Computed values

formula & method & remark & mean Fermi velocity [10⁵ m/s] \\
\hline
hexagonal close-packed titanium & PBEsol & doubtful & 2.541 \\